When a substitutional carbon impurity at the oxygen site (C_O) in periclase (MgO) (neutral, 2 unpaired electrons) is calculated with HSE06, the separation between the carbon atom and each of its 6 nearest magnesium atoms is 2.17 Å and the force constant k of the C–Mg stretch (6 nearest Mg atoms) is 4.2 eV/Å².